Calculated properties

An N atom (bonded to 2 C and Zr, and to Hf of the surface; one of 2 alike) of intact adsorbed Zr(NMe2)4 on bare monoclinic HfO2(-111) (coverage 0.76 per nm²) was studied in r2SCAN on r2SCAN+rVV10 geometries, where its Bader charge of N (ground state) equals -1.31 e, its Bader charge of N (with the core hole, counting its charge) equals -1.23 e, its adsorbate's gain of Bader electrons with the core hole (which overstates the charge transfer) equals 0.20 and its range of the initial-state N 1s shifts over the like atoms (highest less lowest) equals 0.31 eV.

Within r2SCAN + one-dimensional multiphonon theory with HSE06 coupling, As on O's site in monoclinic ZrO2 in P21/c (on the O site with 3 Zr neighbours at a mean 2.09 Å, net spin 1 μB at charge +2 and 0 μB at charge +1) (remark: it has rearranged away from the named sites; one charge is never the lowest (negative U); other routes probably dominate; depends on where the coupling is taken; such values missed their lab check badly, and real capture can be far faster) is found to have a direct multiphonon capture cross-section at 300 K (electron capture at charge +2) of 1.1e-19 cm².

Within detailed balance with unit sticking on rev-vdW-DF2, CH2CF2 on the (100) surface of iridium (remark: this method missed its lab check on binding energies) is found to have a log10 of the desorption rate constant in s⁻¹ (200 °C) of 0.0, a log10 of the desorption rate constant in s⁻¹ (300 °C) of 3.0 and a log10 of the desorption rate constant in s⁻¹ (400 °C) of 5.0.

Within BEEF-vdW on rescaled rev-vdW-DF2 geometries, the In_Al defect in the topmost plane of the Al-terminated (100) surface of NiAl (remark: the same calculation in rev-vdW-DF2 missed its lab check on pure metals; run without spin, though it may be magnetic) is found to have a segregation energy (from the like site 5.7 Å deep, negative if this site is favored) of -1.71 eV.

Within harmonic transition-state theory on r2SCAN+rVV10//rev-vdW-DF2, SiH2N(CH3)2* → SiHN(CH3)2* + H* on Co/Si-terminated CoSi2(110) (remark: the same calculation in rev-vdW-DF2 missed its lab check on barriers) is found to have a log10 of the backward rate constant in s⁻¹ (300 °C, per site at unit coverages) of 10.9.

The etch step CHF3(g) → CHF (on 4 Nb) + 2 F (each on 3 Nb) (CHF3 breaking its C-F bond) on clean Nb(110) (in-plane supercell area: 1.23 nm2) was studied in r2SCAN+rVV10 (remark: not checked against measurements), where its activation barrier (from the adsorbed state) equals 0.61 eV, its transition-state energy (relative to the separated reactants) equals 0.40 eV, its reverse barrier equals 5.79 eV and its overall barrier (largest rise from any state to a later one) equals 0.61 eV.

cadmium(II) sulfide (CdS) in F-43m, No. 216 (tensile loading in the [111] direction, uniaxial stress state) was studied in RPBE, where its true tensile stress (at 1% tensile strain) equals 0.64 GPa, its true tensile stress (at 2.5% tensile strain) equals 1.62 GPa, its true tensile stress (at 5% tensile strain) equals 3.23 GPa, its true tensile stress (at 7.5% tensile strain) equals 4.74 GPa, its true tensile stress (at 10% tensile strain) equals 6.00 GPa and its true tensile stress (at 12.5% tensile strain) equals 6.66 GPa.

Within HSE06 on r2SCAN geometries, H_i at the Sb-terminated core of the 90° Shockley partial in gallium antimonide (GaSb) in F-43m, No. 216 (Burgers vector 1/6⟨112⟩, line along ⟨110⟩, glide plane (111), core structure: glide set, with the double-period reconstruction, one defect per 17.3 Å of line) (remark: the same calculation in r2SCAN missed its lab check in Si; includes the potential of a charged line, which depends on the cell; an electronic state is unsure) is found to have a binding energy to the dislocation (positive if they attract, Fermi level at mid-gap, charge -1 at the core and +1 in the bulk) of 0.99 eV and a binding energy to the dislocation (positive if they attract, charge -1) of 1.20 eV.

Within DFT-r2SCAN, Li_i migration in molybdenum monocarbide (MoC) in P-6m2, No. 187 (remark: not checked against measurements) is found to have a migration barrier (within the (001) plane) of 3.96 eV, a upper bound on the migration barrier (in all three dimensions) of 4.58 eV and a solution energy at the highest saddle (against bulk Li) of 6.34 eV.

A Zn atom (with a share of the trapped electrons; neighbours O at 2.05, 2.06 and 2.14 Å; nearest metal Zn at 2.42 Å; 3.67 Å from the defect) at interstitial H (charge -1; as a hydroxyl; nearest metals Zn at 2.3 Å, Zn at 2.3 Å, Zn at 2.4 Å, Zn at 2.6 Å and Zn at 2.9 Å) in amorphous Ga-Zn oxide (Ga:Zn = 1:5) was studied in HSE06 ΔSCF on r2SCAN geometries (remark: not checked against measurements; a learned potential made the glass; it may ionize in a larger cell; metals trap two of the electrons, and in HSE06 such forms are almost never as stable as charge +1; includes a lasting rearrangement of the glass; without the cell's charged background, about 0.2 eV higher per unit of positive charge), where its core-level Zn 2p binding-energy shift (relative to its element's mean in the defect-free film) equals -0.53 eV.

Within DD-RSH-CAM, Te on Se's site in orthorhombic Sb2Se3 in Pnma (on the 4c site with 3 Sb neighbours at a mean 2.87 Å) (remark: a charge may not be stable) is found to have a transition level above valence band (+2/0) of 0.26 eV and a transition level below conduction band (+2/0) of 1.11 eV.

Within B2GP-PLYP-D3(BJ)//ωB97X-D3(BJ), gaseous MnCp(CO)2(OH2)⁺ (doublet, cation of: aquadicarbonyl(cyclopentadienyl)manganese) is found to have an electronic energy of the sextet relative to the doublet of 0.40 eV and an electronic energy of the quartet relative to the doublet of 0.63 eV.

Within TASK on r2SCAN+rVV10 geometries, 2H-WS2 (P63/mmc) with Tc on 4.17% of the W sites (7.7×10²⁰ cm⁻³) (bulk layered crystal, periodic array of neutral dopants, at the undoped r2SCAN+rVV10 lattice, site symmetry mm2, no spin-orbit coupling) (remark: not checked against measurements; another form is close in energy, and other methods may prefer it) is found to have a mean energy of the lowest minority-spin Tc d level in the conduction band (above the valence band edge) of 1.51 eV, a bottom of the lowest minority-spin Tc d level in the conduction band (above the valence band edge) of 1.13 eV, a top of the lowest minority-spin Tc d level in the conduction band (above the valence band edge) of 1.73 eV, a filling of the lowest minority-spin Tc d level in the conduction band of 0.0 % and a share on Tc of the lowest minority-spin Tc d level in the conduction band of 33 %.

Within HSE06 (relaxed in HSE06), interstitial O in amorphous Ga-Zn oxide (Ga:Zn = 1:1) (at a site where it rests at charge 0 as a peroxide ion, with O bonded to Zn at 1.96 Å, Zn at 2.07 Å, and O bonded to Zn at 2.03 Å, Zn at 2.16 Å, Zn at 2.19 Å, Zn at 2.42 Å, Fermi level at the conduction band minimum, against ½O2) (remark: a learned potential made the glass; not checked against measurements, and a related check on crystals missed; one site in one model; may include the glass's own relaxation; a lower form of another sort isn't counted) is found to have a formation energy (charge -1) of -0.33 eV.

Within ωB97X-D3(BJ), the saddle point for the gas-phase Rh(CH2CHCH2)(CO)2 + In(CH3)3 → Rh(CH3)(CO)2 + In(CH2CHCH2)(CH3)2 ligand-exchange reaction (singlet PES) is found to have a magnitude of the imaginary frequency of 100 cm-1, a Rh-In distance (additional bond between the two reactants) of 2.73 Å, a Rh-In Mayer bond order (additional bond between the two reactants) of 0.16 and a total Hirshfeld charge on the first reactant's atoms of 0.12 e.

Within RPBE ΔSCF on r2SCAN+rVV10 geometries, a C atom (bonded to 3 H and C; one of 4 alike) of intact adsorbed Si(OEt)4 on Mo(110), with half a layer of O in threefold hollows (2×1) (coverage 0.89 per nm²) (remark: not checked against measurements; at best metastable, as a reacted form is lower; the hole is probably overscreened in this small cell) is found to have a core-level C 1s binding-energy shift (relative to C bonded to 3 H and C in gaseous Si(OEt)4, after adding the adsorbate-free surface's work function) of -0.15 eV.

an O vacancy near the interface of SiO2 on Si3N4 (model 2) (distance to interface 1 = 5.4 Å, in a-SiO2, Si coordination number 2) was studied in DFT-r2SCAN (remark: one site in one model; the carrier is trapped on other atoms nearby; its rebonding leaves an atom further out short of a bond; the same calculation in HSE06 missed its lab check), where its effective correlation energy U (charge +1) equals -0.82 eV.

the product complex of the gas-phase abstraction NiCl2 + SiCl3 → NiCl + SiCl4 (doublet) was studied in ωB97X-D3(BJ), where its Ni-Cl distance (bond that the reaction breaks) equals 2.35 Å, its Ni-Cl Mayer bond order (bond that the reaction breaks) equals 0.36, its Si-Cl distance (bond that the reaction forms) equals 2.06 Å and its Si-Cl Mayer bond order (bond that the reaction forms) equals 1.06.

The reaction Ga-O + HBr → Ga-Br + H-O of one molecule with one Ga-O bond in InGaZnO4 with an amorphous structure (arithmetic mean across 3 typical bonds) was studied in PBE0-D3(BJ) on r2SCAN+rVV10 geometries (remark: the same calculation in r2SCAN+rVV10 missed its lab check on reaction energies; a learned potential made the glass; the search is unsure in glasses with a metal; at some sites the attacked bond doesn't fully break; at some sites it includes a lasting rearrangement of the glass), where its reaction energy (from the free gas and the empty glass, negative if favourable) equals 1.31 eV.

Within ωB97M-V//ωB97X-D3(BJ), gaseous CuCp(NCMe) (name: (acetonitrile)(cyclopentadienyl)copper) (remark: not checked against measurements) is found to have an anion vertical detachment energy (the anion is rearranged) of 2.25 eV.

Within ωB97M-V without VV10//ωB97X-D3(BJ), gaseous ScCl2(NiPr2) (name: dichloro(diisopropylamido)scandium) (remark: not checked against measurements) is found to have a mean static electronic polarizability of 21.4 Å³.

the reaction 3 Mo((CH3)3CN)2(N(CH3)2)2(g) + SiHCl3(g) → Mo3Si(s) + 6 CH3C(CH2)CH3(g) + 6 CH3NCH2(g) + 5 H2(g) + 3 N2(g) + 3 HCl(g) was studied in r2SCAN+rVV10//rev-vdW-DF2 (remark: this method missed its lab check, putting depositions too far uphill), where its electronic reaction energy equals 14.11 eV, its reaction free energy with each gas at 1 bar (200 °C) equals -1.53 eV, its reaction free energy with each gas at 1 bar (300 °C) equals -4.32 eV and its reaction free energy with each gas at 1 bar (400 °C) equals -7.11 eV.

Within PBEsol on HSE06 geometries, the complex formed by a nitrogen-for-oxygen substitution and a zinc-for-aluminum substitution in alpha-aluminium oxide (charge -1, spin 1/2, about C1 symmetry, nucleus: Al with 5 O at 1.87 to 1.98 Å and 1 N at 1.88 Å, 1.88 Å from the atom with the most spin) (remark: the isotropic part lacks core polarization) is found to have an isotropic ²⁷Al hyperfine coupling a of -24.6 MHz and an axial ²⁷Al hyperfine coupling b (A∥ = a + 2b) of 1.14 MHz.

The complex formed by a phosphorus-for-silicon substitution and a phosphorus-for-silicon substitution in alpha-quartz silicon dioxide in P3_221, No. 154 (net magnetization 0 μB (q = +2), 1 μB (q = +1)) was studied in DFT-r2SCAN (remark: one charge is never the lowest (negative U); the pair isn't bound at some charges; one vibration describes it poorly; the carrier changes its orbital on the way; such barriers missed their lab check, and real ones can be far lower), where its classical capture barrier from the configuration-coordinate curves (hole capture at charge +1) equals 0.00 eV.

Within DFT-PBEsol, Si on Ti's site in a stack of monoclinic HfO2(010) between TiN(001) electrodes with 7.5 more O per nm² (electrode plane in contact with the oxide, interface 1, first shell of 5 N + 1 O, defect coverage 9.4×10¹³ cm⁻²) (remark: one site in one model) is found to have a Bader charge of the Si atom of 3.03 e.

Within PBEsol on r2SCAN geometries, Ga migration by the vacancy mechanism in RuAl in Pm-3m (on Al's site, paired with a vacancy of Al) (remark: the same calculation in r2SCAN missed its lab check; a structure wasn't relaxed in its final electronic state; an upper bound; the vacancy wasn't relaxed in its final electronic state) is found to have an activation energy of diffusion at a fixed vacancy concentration of 3.11 eV.

The hafnium interstitial in alpha-quartz germanium oxide (at the global minimum of its migration energy profile) was studied in DFT-PBEsol (remark: a rival form or path lies close; not checked against measurements), where its lowest principal value of the elastic dipole (positive if it expands the crystal) (charge +4, Fermi level at the valence band top) equals -5.5 eV, its middle principal value of the elastic dipole (positive if it expands the crystal) (charge +4, Fermi level at the valence band top) equals -0.8 eV and its highest principal value of the elastic dipole (positive if it expands the crystal) (charge +4, Fermi level at the valence band top) equals 4.5 eV.

The reaction In-O + H2 → In-H + H-O of one molecule with one In-O bond in amorphous In2O3 (mean over 3 typical bonds) was studied in rev-vdW-DF2 on r2SCAN+rVV10 geometries (remark: barely checked against measurements; a learned potential made the glass; probably about 0.2 eV too low, to judge by coupled cluster on molecules; the search is unsure in glasses with a metal; reducing the cations instead may be far more favourable), where its transition-state energy (relative to the free gas and the empty glass) equals 1.77 eV.

An O atom (bonded to 2 In and 1 Ga; 2.76 Å from the defect) at an O vacancy (charge 0; the missing O was bonded to 1 In and 2 Ga; nearest metals Ga at 1.7 Å, In at 1.8 Å, Ga at 2.4 Å, Ga at 3.4 Å and Ga at 3.4 Å) in amorphous In-Ga oxide (In:Ga = 1:2) was studied in LAK on r2SCAN geometries (remark: such values missed their lab check; a learned potential made the glass; it may ionize in a larger cell), where its quadrupole coupling C_Q of ¹⁷O equals 4.06 MHz.

Within binary-encounter-Bethe (BEB) theory on Hartree-Fock orbitals with an ωB97M-V threshold, gaseous CoH (name: cobalt monohydride) (remark: not checked against measurements; Hartree-Fock's electronic state differs from DFT's, so it's rougher) is found to have a peak total electron-impact ionization cross section of 4.49 Å².

A neutral In atom on Ge's site in biaxially strained (−3.0%) clean Ge(001)-(2×1) (1.20 nm² simulation cell) was studied in r2SCAN+rVV10, where its mean length of the In atom's bonds to the host (in the ninth atomic layer) equals 2.53 Å.

the aqueous reaction Si(CH3)2(CH2Cl)(OSiH3) + H3PO4 → Si(CH3)2(CH2Cl)(OP(O)(OH)2) + SiH3(OH) (undissociated molecules at 1 mol/L in pure water, no explicit solvent) was studied in PBE0-D3(BJ)/SMD//B3LYP-D4 (remark: checked against only a few measurements), where its Gibbs energy of reaction at 25 °C equals 3.6 kJ/mol.